KBa2Tl (Fm-3m) was studied in r2SCAN, where its mean atomic volume equals 44.5 Å³ per atom.